Computed values

Q: What does r2SCAN+rVV10 give for a surface Si atom (bonded to 4 Ti and Si, and to Ti of the adsorbate; 0.1 Å above the adsorbate-free surface's top heavy atom) beside reacted TiCp(NMe2)3 (split into C6H18N3Ti (on Si and Ti) and C5H5 (on Ti)) on pristine (001) facet of C54-type TiSi2 (coverage 0.64 per nm²) (remark: the thin slab distorts; the surface is metastable, as it has a lower form; other products may be lower)?
A: The minimum Si–Ti bond length is 2.60 Å, the largest bonded Si–Ti distance is 2.99 Å, the silicon–silicon bond length is 2.60 Å and the silicon–titanium bond distance to the adsorbate is 2.52 Å.